Calculations on the pre-reactive complex of the abstraction Zn(C₂H₅)₂ + NH₂ → Zn(CH₃CH)(C₂H₅) + NH₃ in the gas phase (spin doublet) with ωB97X-D3(BJ) yield a relative entropy at 298 K and 1 bar (vs. separated reactants) of -121.5 J/(mol K), a Zn–N distance for the extra bond between the two reactants of 1.83 Å, a Mayer bond index of the additional Zn–N bond joining the two reactants of 0.98, a sum of Hirshfeld charges on the atoms of the first reactant of 0.30 e and an excess of spin-up over spin-down electrons on the first reactant's atoms of 0.98.

Calculations on the precursor complex in the gas-phase ligand metathesis of SnHCl with BH₃ giving SnH₂ and BH₂Cl (calculated as a singlet) with ωB97X-D3(BJ) yield a Sn–Cl distance (bond broken in the reaction) of 2.36 Å, a bond order (Mayer) of the Sn–Cl bond broken on going from reactants to products of 0.99, a B–H distance (bond broken in the reaction) of 1.28 Å, a bond order (Mayer) of the B–H bond broken on going from reactants to products of 0.63, a Sn-H internuclear distance for the bond formed in going from reactants to products of 2.03 Å and a Mayer bond order of the Sn–H bond formed in the reaction of 0.32.

With r²SCAN with HSE06 band edges, we obtain for a P substitutional on O in PZT 50/50 [R3m, No. 160] (Wyckoff site 9b, coordinated by 1 Zr, 1 Ti and 1 Pb at an average distance of 2.19 Å) (remark: this method missed its lab check) a most positive thermodynamically stable charge state of 7 e.

Calculations on a surface Mg atom (bonded to 5 O; 2.2 Å below the adsorbate-free surface's top heavy atom) beside the adsorbed product of the step Si2Cl6 → SiCl3* + SiCl3* (SiCl3 = trichlorosilyl) on clean (100)-oriented MgO surface (adsorbed at an areal density of 0.71/nm²) with PBEsol ΔSCF on r²SCAN+rVV10 geometries (remark: its lab check passed, but had no case like this; its calibration, in a metal, may not carry over; the product may have lower forms) yield a Mg 2p3/2 core-level binding energy (CLBE, from the surface's pre-adsorption vacuum level, aligned to one measured peak) of 53.48 eV.

Calculations on solid Pd(C11H5F6N2)(acac) (C11H5F6N2 has SMILES FC(F)(F)c1cc(C(F)(F)F)c(-c2ccccn2)[n-]1) (crystal of discrete molecules packed in P1̄, 2 f.u. in the primitive cell) with rev-vdW-DF2 (remark: this method missed its lab check on differences between like compounds) yield a ΔZPVE (solid → vapor) of -3.7 kJ mol⁻¹.

With r²SCAN+rVV10 + harmonic transition-state theory on rescaled rev-vdW-DF2 geometries and vibrations, we obtain for C diffusion into the Al-terminated θ-CuAl₂(001) surface (1.4 C atoms/nm², from the lowest-energy site within 2.15 Å below the surface to the lowest-energy site at a depth of 2.15–5 Å) (remark: not checked against measurements) a decimal logarithm of the rate constant k in reciprocal seconds at 200 °C of 7.3, a decimal logarithm of the rate constant k in reciprocal seconds at 300 °C of 8.3 and a decimal logarithm of the rate constant k in reciprocal seconds at 400 °C of 9.0.

Calculations on Cu diffusion along the Σ3 (112)[1-10] symmetric tilt grain boundary in fcc Ir with RPBE (remark: the same calculation in r2SCAN missed its lab check) yield an Ea along [11̄0], with any defect formation energy included of 2.88 eV and an Ea along [111̄], with any defect formation energy included of 2.93 eV.

Calculations on a surface N atom (bonded to Al, and to Ti of the adsorbate; accepting an H bond from N; 0.1 Å below the adsorbate-free surface's top heavy atom) beside the adsorbed product of the step N-H* + TiCl4 → N-TiCl3* + HCl on AlN(101̄0) with one NH₂ adsorbed at each top-layer Al site and one H at each top-layer N site (adsorbed at an areal density of 1.08/nm²) with HSE06 ΔSCF on r²SCAN+rVV10 geometries (remark: its lab check passed, but had no case like this; the product may have lower forms) yield a N 1s core-level binding energy (CLBE, from the surface's pre-adsorption vacuum level, aligned to one measured peak) of 399.31 eV and a XPS chemical shift of N 1s from the substrate component of -1.62 eV.

With rev-vdW-DF2//r²SCAN+rVV10, we obtain for the reaction Mg(THF)2* + 2 F* → Mg vacancy + MgF2(THF)2(g) at a top Mg atom (originally bonded to 5 F) on MgF₂ surface with (110) orientation (1.58 nm^2 surface supercell) (remark: not checked against measurements; a state may be metastable) an E_des(etch product) of 4.26 eV.

Calculations on gaseous Pt(CO)2(py) (name: dicarbonyl(pyridine)platinum) with G0W0@ωB97X-D3(BJ)//ωB97X-D3(BJ) (remark: not checked against measurements) yield an ionization energy of occupied level 25, counted from the highest, degenerate levels grouped of 33.8 eV.

Calculations on an O atom (neighbours Ga at 1.82 Å (which has 4 O), Ga at 1.93 Å (4 O), In at 2.08 Å (5 O); 2.7 Å from the defect) at an O vacancy (charge +2; the missing O was bonded to 2 In and 1 Ga; nearest metals In at 2.0 Å, In at 2.4 Å, Ga at 2.6 Å, Ga at 3.0 Å and Ga at 3.4 Å) in amorphous In-Ga-Zn oxide (In:Ga:Zn = 3:2:1) (1 eV broadening, energy scale calibrated to ZnO's measured peak) with r²SCAN with a full core hole (remark: such values missed their lab check; a learned potential made the glass) yield an E_onset (O K-edge, σ = 0.25 Mb) of 532.61 eV, an absorption-weighted mean photon energy ⟨E⟩ at the O K edge from 528 to 548 eV of 538.56 eV, an E_peak (O K-edge XAS, peak 1 of 3) of 534.4 eV, an energy of the 2nd of 3 maxima in the oxygen K-edge X-ray absorption spectrum of 536.6 eV and an O K-edge photoabsorption peak location (no. 3 of 3) of 543.6 eV.

Calculations on an O atom (neighbours Ga at 1.84 Å (which has 4 O), In at 2.20 Å (6 O), In at 2.21 Å (5 O)) in amorphous 2:3:1 indium-gallium-zinc oxide (melt-quench model no. 6, without defects, 1 eV smearing, energy calibration from the experimental ZnO peak position) with r²SCAN with half a core hole (remark: not checked against measurements; a learned potential made the glass) yield an O K-edge absorption intensity at the top of peak 1 of 5 (as a cross section) of 1.24 Mb, a maximum cross-section σ_max of O K-edge absorption peak 2 of 5 of 1.11 Mb, an O K-edge absorption cross section at the 3rd of 5 peaks of 0.69 Mb, a peak absorption cross section σ_peak at the oxygen K edge (4th peak out of 5) of 0.46 Mb and a peak absorption cross section σ_peak at the oxygen K edge (5th peak out of 5) of 0.40 Mb.